Computed values

## the gas-phase reaction In(allyl) → In + allyl
PBE0-D3(BJ) results
initial-state In-C bond length for the ligand that is lost: 2.539 Å
total bond order to the leaving ligand (Wiberg-Mayer analysis): 1.12
q_Bader(leaving ligand) in the reactant: -0.52 e
ΔE_elec for dissociation into unrelaxed fragments: 221 kJ/mol

## gaseous Si(NH2)(NMe2)2⁺, cation of: amidobis(dimethylamido)silicon
ωB97M-V//ωB97X-D3(BJ) results
spin multiplicity of the ground state: 1

## alpha-aluminum fluoride, substitutional copper on the aluminum site (Cu(Al))
DFT-r2SCAN results
shortest Cu–F bond length, q = -1: 1.90 Å
Cu dopant offset from the lattice site at q = -1: 0.00 Å
shortest Cu–F bond length, q = -2: 2.10 Å
Cu dopant offset from the lattice site at q = -2: 0.01 Å

## amorphous Si3N4 surface with 4.3 NH2 nm⁻² and 4.3 NH nm⁻², reaction [C2H3O2]* + MoO2Br2 → Br* + [C2H3O2]MoO2Br at a full inhibitor layer of acetic acid (bound by AcOH + NH2* → C2H3O2* + NH3; 4.3 per nm²), less one molecule per cell,, surface cell area 1.16 nm², p = 10 Pa
transition-state theory on rev-vdW-DF2//r²SCAN+rVV10 results
remark: not checked against measurements; from a constrained structure, not a true saddle; its edge-sharing tetrahedra may be unusually reactive; one patch of a glass that a learned potential made; the slab has a lower form; with estimated vibrations
log10 of the forward rate constant from the adsorbed state (s⁻¹) at 400 °C: -1.8